Calculated properties

Crystal & Space group & Case & Method & Remark & Result \\
\hline
TiV2NbO8 & Cmmm & -0.5% uniaxial strain along [100] & PBEsol & - & density of states within about 0.4 eV of the Fermi energy 0.451 states/eV per atom; spin polarisation of the electronic states near the Fermi level 91.07 %; maximum atom-resolved spin moment 1.318 μ_B \\
Bi2Br2OS & No. 115 & - & rev-vdW-DF2 & - & average electron effective mass 0.23 m₀ \\
aluminum vanadium selenide (AlVSe4) & - & atomically thin sheet, -0.75% biaxial strain in its plane & HSE06 & doubtful: the step to a band edge, which was taken from another method's bands, may not hold here & computed band gap Eg 0.00 eV \\
scandium yttrium nitride (Sc3Y2N5) & No. 139 & - & PBEsol & - & volumetric mass density 5.071 g/cm³; mean nearest-neighbour distance 2.259 Å; cell length a 3.291 Å; cell parameter along the c axis 23.14 Å; average of the 6 shortest interatomic distances from the Y site 2.338 Å \\
CuInSn2P4 & I-4 & +2.4% uniaxial strain along [001] & PBEsol & - & ⟨ε⊥⟩ -0.821 % \\
H4KN2Na & No. 6 & - & LDA & - & average volume per atom 10.6 Å³/atom \\
magnesium zinc oxide (Mg5Zn2O7) & No. 12 & - & MACE-MPA-0+D3(BJ) (machine-learned potential) & - & K0 164 GPa \\
hexagonal diamond Si & P63/mmc & -2.25% biaxial strain in the (0001) plane, other dimensions held & r²SCAN & - & frequency of the lowest Γ-point optical mode (negative values denote imaginary frequencies) 102.3 cm⁻¹ \\